H2 adsorbed on Mo(cht)(CO)₂*-decorated amorphous HfO₂ (6.7 OH per nm²), made by Mo(cht)(CO)₃ → Mo(cht)(CO)₂* + CO (1.19 nm² cell) was studied in ωB97M-V//r2SCAN+rVV10 (remark: not checked against measurements; one patch of a glass that a learned potential made; the precursor's own reaction is doubtful; the reference surface relaxed to a lower form), where its energy of molecular adsorption, with negative values meaning bound equals -0.12 eV.